Computed values

pyrochlore Tm2Ru2O7; r²SCAN; vibrational free energy (50 K): 65 meV/atom; vibrational free energy (100 K): 64 meV/atom; vibrational free energy (200 K): 54 meV/atom; vibrational free energy (298 K): 38 meV/atom; vibrational free energy (600 K): -50 meV/atom; vibrational free energy (1000 K): -222 meV/atom
triclinic CaBi6O4(PO4)4 in P-1, triclinic; r²SCAN; vibrational free energy (50 K): 75 meV/atom; vibrational free energy (100 K): 72 meV/atom; vibrational free energy (200 K): 61 meV/atom; vibrational free energy (298 K): 42 meV/atom; vibrational free energy (600 K): -51 meV/atom; vibrational free energy (1000 K): -227 meV/atom
Cu2CrSe4 in I-42m; r2SCAN+rVV10; vibrational free energy (50 K): 33 meV/atom; vibrational free energy (100 K): 28 meV/atom; vibrational free energy (200 K): 8 meV/atom; vibrational free energy (298 K): -23 meV/atom; vibrational free energy (600 K): -159 meV/atom; vibrational free energy (1000 K): -399 meV/atom
rhombohedral Li3LaTe3 in R-3, rhombohedral; r2SCAN+rVV10; vibrational free energy (50 K): 31 meV/atom; vibrational free energy (100 K): 26 meV/atom; vibrational free energy (200 K): 4 meV/atom; vibrational free energy (298 K): -29 meV/atom; vibrational free energy (600 K): -170 meV/atom; vibrational free energy (1000 K): -418 meV/atom
Ru2O5 in C2/m; r²SCAN; vibrational free energy (50 K): 74 meV/atom; vibrational free energy (100 K): 73 meV/atom; vibrational free energy (200 K): 66 meV/atom; vibrational free energy (298 K): 52 meV/atom; vibrational free energy (600 K): -24 meV/atom; vibrational free energy (1000 K): -180 meV/atom
Tm(OH)2Cl in P21/m; r2SCAN+rVV10; vibrational free energy (50 K): 139 meV/atom; vibrational free energy (100 K): 137 meV/atom; vibrational free energy (200 K): 129 meV/atom; vibrational free energy (298 K): 114 meV/atom; vibrational free energy (600 K): 36 meV/atom; vibrational free energy (1000 K): -115 meV/atom
Ba3CrN3 in P63/m; r²SCAN; vibrational free energy (50 K): 48 meV/atom; vibrational free energy (100 K): 44 meV/atom; vibrational free energy (200 K): 26 meV/atom; vibrational free energy (298 K): -2 meV/atom; vibrational free energy (600 K): -126 meV/atom; vibrational free energy (1000 K): -347 meV/atom
monoclinic Mn2TaS6 in C2/m, monoclinic; r2SCAN+rVV10; vibrational free energy (50 K): 42 meV/atom; vibrational free energy (100 K): 39 meV/atom; vibrational free energy (200 K): 25 meV/atom; vibrational free energy (298 K): 1 meV/atom; vibrational free energy (600 K): -114 meV/atom; vibrational free energy (1000 K): -324 meV/atom